DFT results

We ran DFT-r2SCAN on TiW$_3$ (space group Fm$\bar{3}$m, No. 225) and found that its CIE L* is 78, its CIELAB a* is -1, its b* value is 2 and its C* is 3.